First-principles data

| Compound | Method | Remark | Electron barrier [eV] | Hole barrier [eV] |
|---|---|---|---|---|
| RhGa on Ge(001) | r2SCAN with HSE06 band edges | this method failed its lab check | 0.57 | 0.08 |
| InP(110) with a Cr3Si overlayer | r2SCAN with HSE06 band edges | this method failed a lab check: a barrier's change between two contacts on one III–V crystal; this method failed a lab check: a barrier's change between two nitrides or other such compounds on Si or Ge | 0.40 | 0.94 |
| PdZn on BeTe(001) | r2SCAN with HSE06 band edges | this method failed its lab check | 1.74 | 0.67 |
| AlGaN2(000-1) with a Pt5Ga3 overlayer | r2SCAN with HSE06 band edges | this method failed its lab check | 2.32 | 1.87 |